{"formula": "titanium trialuminide", "sg": "No. 139", "case": "Y incorporated on the Ti sublattice", "xc": "r2SCAN meta-GGA", "remark": "not checked against measurements", "solution energy (against bulk Y and bulk Ti) [eV]": 1.23}
{"formula": "orthorhombic antipolar ZrO2 (space group No. 61, Pbca) containing europium on 12.5% of its cation sites and charge-balancing oxygen vacancies on 3.12% of its O sites", "case": "fully relaxed Zr28Eu4O62 supercell, one special quasi-random structure", "xc": "DFT (PBEsol)", "remark": "not checked against measurements; 4f levels left out", "computed band gap (counting any defect levels) [eV]": 3.65}
{"formula": "near-interface Ga_As in the pseudomorphic In0.5Ga0.5As/InP(001) heterostructure", "case": "9.6 Å into the In0.5Ga0.5As from interface 2, at a site bonded to 2 Ga + 2 In, Fermi level at the VBM of In0.5Ga0.5As, against α-Ga and grey As", "xc": "HSE06 hybrid DFT", "remark": "one site in one model; a hybrid's energy for a metal is a doubtful reference; not checked against measurements", "formation energy (charge 0) [eV]": 2.20, "formation energy (charge -1) [eV]": 2.67, "formation energy (charge -2) [eV]": 3.44}
{"formula": "Cd replacing B next to a vacant N site in a free-standing h-BN monolayer", "xc": "HSE06 hybrid DFT", "most stable charge with Fermi level in mid gap [e]": 0.00, "highest stable charge [e]": 0.00, "lowest stable charge [e]": -1}
{"formula": "hexagonal La2O3", "sg": "P-3m1", "case": "Cu on La's site, net spin 0 μB at charge 0 and 1 μB at charge -1", "xc": "HISS", "remark": "it has rearranged away from the named sites; such values missed their lab check", "vertical emission energy if radiative (electron capture at charge 0) [eV]": 2.68, "vertical photoionization energy (electron release from charge -1) [eV]": 5.46}
{"formula": "reaction 5 MoH2Cp2(g) + 3 SiH4(g) → Mo5Si3(s) + 10 CpH(g) + 6 H2(g)", "xc": "ωB97M(2) with measured sublimation enthalpies and rev-vdW-DF2's formation energy of the solid", "remark": "the same calculation in ωB97M-V missed its lab check", "reaction enthalpy at 298 K [eV]": -2.23}
{"formula": "aluminum nitride", "case": "Zr incorporated on the Al sublattice neighboring B incorporated on the Al sublattice, charge 0, spin 1/2, about C1 symmetry, nucleus: Al with 4 N at 1.87 to 1.94 Å, 2.89 Å from the atom with the most spin", "xc": "HSE06 hybrid DFT", "remark": "the isotropic part lacks core polarization", "isotropic ²⁷Al hyperfine coupling a [MHz]": -3.39, "axial ²⁷Al hyperfine coupling b (A∥ = a + 2b) [MHz]": 2.61}
{"formula": "amorphous phase of In-Ga-Zn-O with 1:3:6 cation stoichiometry", "case": "Zn atom (with a share of the trapped electrons; neighbours O at 2.00, 2.02 and 2.05 Å; nearest metal Zn at 2.53 Å; 1.69 Å from the defect) at an O vacancy (charge 0; the missing O was bonded to 1 Ga and 3 Zn; nearest metals Zn at 1.7 Å, Zn at 1.7 Å, Zn at 1.9 Å, Ga at 2.1 Å and Ga at 3.3 Å)", "xc": "r²SCAN ΔSCF", "remark": "not checked against measurements; a learned potential made the glass", "core-level Zn 2p binding-energy shift (relative to its element's mean in the defect-free film) [eV]": -0.06}
{"formula": "reaction Rh(CH2CHCHCH2)(Cp)* → Rh(Cp)* + CH2CHCHCH2* on Rh(111) precovered with 1.9 (Cp) per nm²", "case": "A = 1.57 nm²", "xc": "harmonic transition-state theory on r²SCAN+rVV10//rev-vdW-DF2", "remark": "the same calculation in rev-vdW-DF2 missed its lab check on clean surfaces' barriers; an adsorbate's ring lies on the surface, and has nearly left its metal; an adsorbed state may be short-lived; the barrier may be too high, as the path starts above the reactants' lowest state; DFT didn't follow the whole path; the slab's lower magnetic state isn't used; may be too fast, as any rise to the separated fragments isn't counted", "log10 of the forward rate constant in s⁻¹ (200 °C)": -0.3, "log10 of the forward rate constant in s⁻¹ (300 °C)": 1.9, "log10 of the forward rate constant in s⁻¹ (400 °C)": 3.5}
{"formula": "antiferroelectric lead zirconate", "case": "Se incorporated on the O sublattice, 4f position, CN = 2 (Zr), average bond length 2.05 Å", "xc": "r²SCAN with HSE06 band edges", "remark": "a charge may not be stable; a lower state may be missing; the host's gap is unsure; the carriers probably lie mostly on the host's atoms", "transition level above valence band (0/-2) [eV]": 3.64, "transition level below conduction band (0/-2) [eV]": 0.22, "transition level above valence band (-2/-4) [eV]": 3.64, "transition level below conduction band (-2/-4) [eV]": 0.22}
{"formula": "3-atom Nb cluster on bare NiSi(010), in the setting Pnma, whose b is the shortest axis", "case": "lowest-energy isomer located, incl. any surface reaction", "xc": "RPBE", "remark": "the same calculation in r2SCAN+rVV10 missed its lab check; may include a change of the surface itself; it reacts with the surface, and a lower structure may well be missing; the thin slab distorts; the surface is metastable, as it has a lower form", "binding energy per atom against isolated adatoms (positive if bound) [eV]": 0.47, "energy per atom relative to the bulk metal [eV]": -0.23, "binding energy per atom against free atoms (positive if bound) [eV]": 6.62}
{"formula": "the gas-phase insertion Ru(CH3)Cp(CO)2 + SiF2 → Ru(SiF2CH3)Cp(CO)2", "xc": "ωB97M-V on a saddle from the learned potential OrbMol-v2", "remark": "not checked against measurements; DFT didn't confirm this saddle", "transition-state electronic energy relative to the separated reactants (singlet path, step 2 of 2) [kJ/mol]": 40.8}
{"formula": "shorted capacitor of wurtzite Al0.67Sc0.33N (0001) on Mo(110) and under Ru(0001)", "case": "8 cation planes thick, ordered alloy with zigzag chains of the rarer cation, bcc Mo and hcp Ru strained to fit the film, abrupt single-domain model, polarized away from the top interface", "xc": "RPBE on r²SCAN+rVV10 geometries", "remark": "not checked against measurements", "out-of-plane electric field in the film (negative if it opposes the polarization) [MV/cm]": -1.0}
{"formula": "zircon (ZrSiO4)", "case": "N incorporated on the O sublattice neighboring N incorporated on the O sublattice, charge -1, spin 1/2, about C1 symmetry, nucleus: Zr with 2 N at 2.04 to 2.26 Å and 6 O at 2.17 to 2.38 Å, 2.26 Å from the atom with the most spin", "xc": "DD-PBE0 on HSE06 geometries", "remark": "this charge is never the stable one; the isotropic part is numerically unsure by about 3 MHz; the isotropic part lacks core polarization", "isotropic ⁹¹Zr hyperfine coupling a [MHz]": 8.98}
{"formula": "(111)-oriented Cu2O with a clean surface", "case": "top Cu atom (originally bonded to 1 O) carrying 1 Cl and 2 PMe3 (the surface has 1 H on its O atoms), cell area 1.24 nm²", "xc": "r²SCAN+rVV10", "remark": "a state may be metastable; its electronic state is in doubt", "Bader charge of the Cu atom [e]": 0.43, "total Bader charge of the ligands [e]": -0.26, "outward displacement of the Cu atom [Å]": 2.31, "length of the Cu atom's shortest bond to the surface [Å]": 2.02, "number of the Cu atom's remaining bonds to the surface": 1}
{"formula": "rhenium", "sg": "No. 194", "case": "freestanding 0.45-nm-thick (0001)-oriented thin film, 2 atomic layers thick, [11-20] transport direction, T = 300 K", "xc": "PBEsol on rescaled r²SCAN geometries", "remark": "not checked against measurements", "ballistic conductance per width [G₀/nm]": 9.43, "ballistic conductance per cross-sectional area [×10¹⁵ S/m²]": 1.64, "ratio to the bulk's ballistic conductance per area": 1.42, "ratio to the bulk's conductivity (at the same constant relaxation time)": 1.32}
{"formula": "restructured clean m-ZrO2(001) after adsorption of 2.8 HBr molecules per nm²", "case": "removal of one surface atom as H2O(g), cell area 1.07 nm²", "xc": "RPBE//r²SCAN+rVV10", "remark": "not checked against measurements; a rebuilt layer, which a real surface needn't reach; an upper bound", "removal energy (at the easiest site found, with any ligands taken from the surface) [eV]": 1.15}
{"formula": "amorphous SiOCN with 11% H (modelled as Si40O40N18C10H14)", "case": "reaction Si-N + H2S → Si-SH + H-N of one molecule with one Si-N bond, at one 1.74 Å bond picked for a low transition state, with the attacked Si bonded to 1 O, 1 N and 2 C, and the leaving N to 1 H and 2 Si at angles of 113° and 121° to the bond, with the molecule beside it, before it reacts", "xc": "r²SCAN+rVV10", "remark": "the glass is a bond-switching model", "distance from the attacked Si to the leaving N [Å]": 1.73, "distance from the attacked Si to the molecule's S [Å]": 3.45, "distance from the molecule's S to the transferred H [Å]": 1.34, "distance from the leaving N to the transferred H [Å]": 4.75}
{"formula": "an extra W atom in amorphous SiO2 of ordinary density, built by bond switching", "case": "charge +3, mean over cells' lowest sites", "xc": "r2SCAN meta-GGA", "remark": "the glass is a bond-switching model", "Bader charge of W [e]": 2.01, "net spin moment [μB]": 3}
{"formula": "amorphous indium zinc oxide with an atomic In:Zn ratio of 1:3", "case": "metal with a share of the trapped electrons at an O vacancy holding one H (charge -1; with two electrons trapped on metals)", "xc": "HSE06 on r²SCAN geometries", "remark": "such values missed their lab check, which had only other elements; a learned potential made the glass; most sites may ionize in a larger cell; some sites aren't minima in HSE06; some sites include a lasting rearrangement of the glass; most sites are probably less stable than at charge +1", "size of the quadrupole coupling C_Q of ¹¹⁵In (mean over the 3 sites where it's bonded to 5 O) [MHz]": 246}
{"formula": "(0001)-cut slab of B4 (wurtzite, P63mc) GaN with 6 cationic layers and vacuum on both sides", "case": "2×2 lateral cell of 35 Å², positive face decorated with NH2⁻ and negative face with H⁺, 1 per face per cell", "xc": "r²SCAN+rVV10", "remark": "not checked against measurements; without spin, though a triplet is lower in r2SCAN+rVV10; it may have no barrier to the lower form; only metastable", "mean cation Bader charge in cation layer 1 (counted from the polarization's positive face) [e]": 1.40, "mean cation Bader charge in cation layer 2 (counted from the polarization's positive face) [e]": 1.61, "mean cation Bader charge in cation layer 3 (counted from the polarization's positive face) [e]": 1.63, "mean cation Bader charge in cation layer 4 (counted from the polarization's positive face) [e]": 1.63, "mean cation Bader charge in cation layer 5 (counted from the polarization's positive face) [e]": 1.63, "mean cation Bader charge in cation layer 6 (counted from the polarization's positive face) [e]": 1.65}
{"formula": "Si at the Σ9 (111)/(-1-15)[1-10] asymmetric tilt grain boundary in fcc Cu", "case": "substituting for Cu 1.5 Å from the boundary plane, one solute atom per 1.00 nm²", "xc": "r2SCAN meta-GGA", "remark": "this method missed its lab check", "segregation energy from a substitutional site in bulk Cu (negative if bound) [eV]": -0.13}
{"formula": "Si(100)-(2×1):H with H–Si–Si–H dimers", "case": "N atom (in C8H18N2Ni; bonded to 2 C and Ni; one of 2 alike) of the adsorbed product of the step Si-H* + Ni(iPr-amd)2 → Si-Ni(iPr-amd)* + HiPr-amd (iPr-amd = N,N'-diisopropylacetamidinato), surface concentration Γ = 0.85 nm⁻²", "xc": "r²SCAN ΔSCF on r²SCAN+rVV10 geometries", "remark": "not checked against measurements; the product may have lower forms", "core-level N 1s binding-energy shift (relative to N bonded to 3 H in gaseous NH3) [eV]": -3.07, "initial-state part of the N 1s shift (relative to N bonded to 3 H in gaseous NH3) [eV]": 0.91, "final-state (screening) part of the N 1s shift (relative to N bonded to 3 H in gaseous NH3) [eV]": -3.98}
{"formula": "Cp2MoCl2/(CH3)3CNH2 thermal ALD process for Mo on a Mo(110) surface", "case": "doses: 10 Pa for 2 s then 100 Pa for 10 s, with 5 s purges", "xc": "a mean-field microkinetic model on r²SCAN+rVV10//rev-vdW-DF2 (worse than guessing on published processes)", "remark": "this model missed its lab check; the precursor already loosens a ligand as it lands; the model has no sink for the precursor's carbon, so any that stays limits growth; no growth of Mo, with solid C favoured; that may be false, as this functional puts deposition too far uphill", "net Mo growth per cycle (100 °C) [atoms/nm²]": 0.00, "net Mo growth per cycle (200 °C) [atoms/nm²]": 0.00, "net Mo growth per cycle (300 °C) [atoms/nm²]": 0.00, "net Mo growth per cycle (400 °C) [atoms/nm²]": 0.00}